{"compound": "hydroxylated monoclinic HfO2(001), with 7.6 bridging OH per nm²", "system": "N atom (bonded to 2 C and Hf, and to Hf of the surface) of intact adsorbed HfCp(NMe2)3, coverage 0.95 per nm²", "method": "HSE06 ΔSCF on r2SCAN+rVV10 geometries", "remark": "its lab check passed, but had no case like this; partly dissociated, with a bond stretched by over 18%; at best metastable, as a reacted form is lower", "binding energy Eb of the nitrogen 1s level with respect to the vacuum level of the surface without adsorbates (calibrated to one measured line) [eV]": 402.67}